Calculated properties

DFT-r2SCAN predicts that an In atom (neighbours O at 2.03, 2.11 and 2.18 Å; H at 1.77 Å; nearest metal In at 3.06 Å; 1.77 Å from the defect) at an O vacancy holding one H (charge 0; as H on metal; the missing O was bonded to 3 In; nearest metals In at 2.1 Å, In at 2.1 Å, In at 2.2 Å, Zn at 2.9 Å and Ga at 3.5 Å) in amorphous InGaZnO4 (cooled at 3 K/ps) (remark: not checked against measurements; a learned potential made the glass; it may ionize in a larger cell; this method's Ga and In couplings were 30 to 70% too small in two measured radicals; the isotropic part lacks core polarization; this form is never the stable one in HSE06) has a ¹¹⁵In isotropic hyperfine coupling constant of 425 MHz, a ¹¹⁵In A-tensor principal value (smallest by absolute value) of 389 MHz, a middle eigenvalue of the In-115 hyperfine matrix (ordered by magnitude) of 391 MHz and a ¹¹⁵In hyperfine interaction along the principal axis of strongest coupling of 494 MHz.